DFT results

Formula; Case; Functional; Remark; Result
α-phase Ga₂O₃ (space group R-3c) with 3.12% of the Ga atoms replaced by Zr (1.3×10²¹ cm⁻³); periodic dopants in charge state q = 0, undoped lattice parameters from r2SCAN, w/o SOC; TASK on r2SCAN geometries; the same calculation in HSE06 missed its lab check; "optical effective mass along c (undoped host with as many electrons in rigid bands) 0.465 m_e; optical effective mass perpendicular to c (undoped host with as many electrons in rigid bands) 0.438 m_e"
InGaZnO4 (R3m) with V on 11.1% of the Zn sites (1.4×10²¹ cm⁻³); crystal with Ga and Zn in separate layers, periodic array of neutral dopants, at the undoped r2SCAN lattice, no spin-orbit coupling; DFT-r2SCAN; the same calculation in HSE06 missed its lab check; "optical effective mass along c (undoped host with as many electrons in rigid bands) 0.519 m_e; optical effective mass perpendicular to c (undoped host with as many electrons in rigid bands) 0.444 m_e"
rutile GeO₂ (P42/mnm) doped with Cl on 2.08% of the O sites (1.5×10²¹ cm⁻³); periodic dopants in charge state q = 0, undoped lattice parameters from r2SCAN, w/o SOC; TASK on r2SCAN geometries; the same calculation in HSE06 missed its lab check; "optical effective mass along c (undoped host with as many electrons in rigid bands) 0.444 m_e; optical effective mass perpendicular to c (undoped host with as many electrons in rigid bands) 0.533 m_e"
GaAlAs2 (P-4m2) with Si on 3.12% of the Al sites (3.4×10²⁰ cm⁻³); ordered alloy, periodic array of neutral dopants, at the undoped r2SCAN lattice, no spin-orbit coupling; TASK on r2SCAN geometries; the same calculation in HSE06 missed its lab check; "optical effective mass along c (undoped host with as many electrons in rigid bands) 0.320 m_e; optical effective mass perpendicular to c (undoped host with as many electrons in rigid bands) 0.265 m_e"
2H-WS₂ (P63/mmc) containing 2.3×10²¹ cm⁻³ substitutional Cl_S defects (6.25% of S sites); layered bulk, q = 0 dopants in a periodic supercell, cell fixed at the host r2SCAN+rVV10 lattice, dopant site 3m, spin-orbit coupling not included; HSE06 on r2SCAN+rVV10 geometries; "this method missed its lab check; another form is close in energy, and other methods may prefer it"; "optical effective mass along c (undoped host with as many electrons in rigid bands) 0.772 m_e; optical effective mass perpendicular to c (undoped host with as many electrons in rigid bands) 0.534 m_e"
Sb-doped anatase TiO₂ (I41/amd) with 3.12% of the Ti sites substituted (9.1×10²⁰ cm⁻³); periodic dopants in charge state q = 0, undoped lattice parameters from r2SCAN, w/o SOC; DFT-r2SCAN; the same calculation in HSE06 missed its lab check; "optical effective mass along c (undoped host with as many electrons in rigid bands) 6.14 m_e; optical effective mass perpendicular to c (undoped host with as many electrons in rigid bands) 0.615 m_e"
P-4m2 GaAlAs₂ with 6.8×10²⁰ Cd atoms/cm³ occupying 6.25% of the Ga positions; ordered alloy, neutral dopants in a periodic supercell, undoped r2SCAN lattice parameters, without SOC; LAK on r2SCAN geometries; the same calculation in HSE06 missed its lab check; "optical effective mass along c (undoped host with as many holes in rigid bands) 0.498 m_e; optical effective mass perpendicular to c (undoped host with as many holes in rigid bands) 0.499 m_e"
P-4m2 InAlP₂ doped with 1.4×10²¹ cm⁻³ Zn (12.5% of the Al sites); ordered alloy, neutral dopants in a periodic supercell, undoped r2SCAN lattice parameters, without SOC; DFT-r2SCAN; the same calculation in HSE06 missed its lab check; "optical effective mass along c (undoped host with as many holes in rigid bands) 0.723 m_e; optical effective mass perpendicular to c (undoped host with as many holes in rigid bands) 0.680 m_e"
Zn₂SnO₄ (P₄₁₂₂) doped with W on 3.12% of the Zn sites (7.7×10²⁰ cm⁻³); ordered array of neutral impurities, 6 nearest-neighbor O, pure host's r2SCAN lattice, local symmetry 2, spin-orbit coupling neglected; LAK on r2SCAN geometries; the same calculation in HSE06 missed its lab check; "optical effective mass along c (undoped host with as many electrons in rigid bands) 0.403 m_e; optical effective mass perpendicular to c (undoped host with as many electrons in rigid bands) 0.398 m_e"
2H-CdSe (P6₃mc) doped with Cl at 6.25% of the Se sites (1.1×10²¹ Cl per cm³); neutral dopant repeated periodically, cell clamped at the dopant-free r2SCAN+rVV10 lattice, SO coupling ignored; LAK on r2SCAN geometries; the same calculation in HSE06 missed its lab check; "optical effective mass along c (undoped host with as many electrons in rigid bands) 0.451 m_e; optical effective mass perpendicular to c (undoped host with as many electrons in rigid bands) 0.482 m_e"
Se-site-doped 2H-WSe₂ (P63/mmc) with an atomic ratio Br/(Se + Br) of 2.08% (6.7×10²⁰ cm⁻³); bulk layered structure, periodically repeated neutral impurities, r2SCAN+rVV10 lattice of the pure host, spin-orbit coupling not included; LAK on r2SCAN+rVV10 geometries; the same calculation in HSE06 missed its lab check; "optical effective mass along c (undoped host with as many electrons in rigid bands) 0.529 m_e; optical effective mass perpendicular to c (undoped host with as many electrons in rigid bands) 0.589 m_e"
2H-CdS (P6₃mc) doped with I at 6.25% of the S sites (1.2×10²¹ I per cm³); neutral dopant repeated periodically, cell clamped at the dopant-free r2SCAN+rVV10 lattice, SO coupling ignored; TASK on r2SCAN geometries; the same calculation in HSE06 missed its lab check; "optical effective mass along c (undoped host with as many electrons in rigid bands) 0.495 m_e; optical effective mass perpendicular to c (undoped host with as many electrons in rigid bands) 0.549 m_e"